Crystal  Symmetry  Case  Theory  Result  experiment
Ga2BaSb2O7  R32, #155  gap: HSE06, wavelength: 589, thickness: 500  an independent-particle absorption spectrum (r2SCAN, shifted to HSE06's gap)  calculated energy of the absorption threshold above the fundamental gap 0.26 eV; real part of the complex refractive index at 589 nm 1.87; birefringence value (Δn) at λ = 589 nm 0.094  -
Sr3As2O8  R-3m, #166  -  r2SCAN+rVV10  formation enthalpy -2.6 eV/atom  formation enthalpy = -3317.1 kJ/mol (298 K)